Computed values

BeCl2 (beryllium chloride) (#137) by HSE06 → calculated band gap 6.56 eV
Sn5As2Te2 (#164) by r2SCAN+rVV10 → volume 27.9 Å³ per atom
Tl2Sb2O(PO4)2 (P21212), (110) surface by r2SCAN → surface energy 0.26 J/m²
ScZr2C3 (scandium zirconium carbide) (#164) by r2SCAN → volume 13.0 Å³ per atom
Ir2Pt3P10 (P21/c) by HSE06 → calculated band gap 1.18 eV
BiSb2As (R3m) by r2SCAN+rVV10 → density 7.42 g/cm³, energy above competing phases 57 meV/atom, cohesive energy 2.77 eV/atom, states at Fermi level 0.10 per eV per atom
Na9CoGe6O18 (#161) by r2SCAN+rVV10 → density 4.04 g/cm³, energy above competing phases 43 meV/atom, cohesive energy 4.56 eV/atom
B2 CuBe by r2SCAN+rVV10 → density 6.35 g/cm³, energy above competing phases -1 meV/atom, cohesive energy 4.12 eV/atom, states at Fermi level 0.23 per eV per atom
GeS2 (#137) by HSE06 with spin-orbit coupling where it matters, averaged at 300 K, over all directions → mean hole mass in HSE06 1.09 mₑ
GaVO4 (gallium vanadium oxide) (#12) by r2SCAN+U → shear modulus 58 GPa, Young's modulus 155 GPa
AgCuP2S2 (#144) by r2SCAN → magnetic moment 0.00 μB per atom
LuB3O6 (#9) by r2SCAN (remark: without LO-TO splitting) → highest zone-center phonon 1466 cm⁻¹
Ra3Sn intermetallic (#62), (1 1 1) face by r2SCAN → surface energy 0.35 J/m²
Mo2Se3S (P-6m2), temperature: 300 by Boltzmann equation in r2SCAN+rVV10 → mean lattice thermal conductivity in r2SCAN with dispersion forces at 300 K 38.8 W/(m K), lattice thermal conductivity in its worst direction at 300 K by the Boltzmann equation in r2SCAN 1.29 W/(m K), ratio of the best direction's lattice thermal conductivity to the worst's at 300 K by the Boltzmann equation in r2SCAN 44.76, mean width of the phonons, as a share of their frequency, at 300 K by the Boltzmann equation in r2SCAN 0.28 %, share of the lattice thermal conductivity that is tunnelling between modes at 300 K by the Boltzmann equation in r2SCAN 0.12 %
Ge4SiO4Te2S4 (I-4) by r2SCANh → volume 28.4 Å³ per atom
BePdSe2 (P42/mmc), temperature: 300 by Boltzmann equation in r2SCAN → mean lattice thermal conductivity in r2SCAN at 300 K 31.3 W/(m K), lattice thermal conductivity in its worst direction at 300 K by the Boltzmann equation in r2SCAN 17.52 W/(m K), ratio of the best direction's lattice thermal conductivity to the worst's at 300 K by the Boltzmann equation in r2SCAN 2.18, mean width of the phonons, as a share of their frequency, at 300 K by the Boltzmann equation in r2SCAN 0.36 %, share of the lattice thermal conductivity that is tunnelling between modes at 300 K by the Boltzmann equation in r2SCAN 0.34 %
Li2LaAlSe4 (lithium lanthanum aluminum selenide) (#121) by r2SCAN, for one domain at 0 K → size of the longitudinal piezoelectric coefficient d along c 0.0 pC/N
Ni8Ge3O12(AsO4) (#6) by r2SCAN → volume 10.0 Å³ per atom
Tl2GeTa2O4(BO4)(AsO4) (#19) by r2SCAN → bulk modulus 115 GPa
Y6MgC3S4 (#166), wavelength: 850, thickness: 600, diameter: 5, bias: 1.2, gap: HSE06, bands: hse06 by a photodiode's simulation (drift-diffusion, with HSE06's gap and carriers and r2SCAN's spectrum) → photodiode bandwidth 32.91 GHz, quantum efficiency at 850 nm 100 %, bandwidth-efficiency product 32.82 GHz, saturation current density 14292.0 A/cm²
RhSbSe (#198), wavelength: 980, thickness: 1000, diameter: 20, bias: 1, gap: HSE06, bands: hse06, shift: -0.5 by HSE06, with r2SCAN's spin-orbit correction and a shift set by hand (remark: with an input set by hand) → calculated band gap in the photodiode 0.66 eV
Hg2Se3S (P21) by r2SCAN+rVV10 → volume 26.0 Å³ per atom
CuCo4InSe8 (copper cobalt indium selenide) (#216) by r2SCAN, of the electrons alone, at long wavelengths → birefringence 0.000, refractive index 4.113
PdPtS2 (palladium platinum sulfide) (#53), temperature: 300 by Boltzmann equation in r2SCAN → mean lattice thermal conductivity in r2SCAN at 300 K 40.9 W/(m K), lattice thermal conductivity in its worst direction at 300 K by the Boltzmann equation in r2SCAN 39.59 W/(m K), ratio of the best direction's lattice thermal conductivity to the worst's at 300 K by the Boltzmann equation in r2SCAN 1.09, mean width of the phonons, as a share of their frequency, at 300 K by the Boltzmann equation in r2SCAN 0.30 %, share of the lattice thermal conductivity that is tunnelling between modes at 300 K by the Boltzmann equation in r2SCAN 0.00 %
(1 0 0)-oriented Sb2Se2S surface (#62) by r2SCAN+rVV10 → surface energy 0.20 J/m²
Zr2CBr2 MXene, spin-orbit: if heavy by phonons alone in r2SCAN, at 300 K → phonon-limited resistivity at 300 K in r2SCAN, with any correction for spin-orbit coupling 52.44 μΩ cm, mean free path of electrons at 300 K 16.6 nm
LaGaN2 (lanthanum gallium nitride) (#19) by an optimally tuned hybrid (PBE-based) → tuned share of exact exchange at short range 14.7 %, spread of the Wannier function that it's tuned on 2.41 Å²
Ni3Ga2SbO8 (#166), double counting: following, bands: r2scan, kelvin: 600, wavelength: 5000 by r2SCAN+DMFT at 600 K with no U on the anions → paramagnet's gap in DMFT's optics 0.0 eV, reflectance at 5000 nm by DMFT 90 %, absorption coefficient at 5000 nm by DMFT 21.6 per μm, weight of the conductivity under 0.5 eV by DMFT, as a share of the bands' 41 %, solar absorptance of a flat surface by DMFT 79 %, daylight transmittance of a metal's 10 nm film by DMFT 82 %
GaHfN2 (P3m1) by r2SCAN+rVV10 → formation energy -0.94 eV per atom
Ni4VPO8F2 (#14), temperature: 300 by Boltzmann equation in PET-OMat, on a structure that the potential relaxed and DFT didn't → mean lattice thermal conductivity at 300 K by the Boltzmann equation in a learned potential 2.52 W/(m K), lattice thermal conductivity in its best direction at 300 K by the Boltzmann equation in a learned potential 2.96 W/(m K), lattice thermal conductivity in its worst direction at 300 K by the Boltzmann equation in a learned potential 2.18 W/(m K), ratio of the best direction's lattice thermal conductivity to the worst's at 300 K by the Boltzmann equation in a learned potential 1.36, mean lattice thermal conductivity with one isotope of each element at 300 K by the Boltzmann equation in a learned potential 2.52 W/(m K), mean width of the phonons, as a share of their frequency, at 300 K by the Boltzmann equation in a learned potential 2.70 %
TaNiB (tantalum nickel boride) (#62) by r2SCAN, with independent particles → film's extinction coefficient k at 365 nm 2.59, film's refractive index n at 365 nm 3.01
(2 1 1)-oriented BiOF2 surface (#2) by r2SCAN+rVV10 (remark: may be polar) → surface energy 0.47 J/m²